CaB2SiO6 in R-3, -1% biaxial strain in the (11-20) plane by HSE06+BSE → binding energy of the lowest direct exciton 1.327 eV, energy of the lowest bright exciton 7.017 eV, refractive index at 589 nm with excitons 1.789
Ti2SiSb3 in No. 115 by PBEsol → formation energy -0.45 eV/atom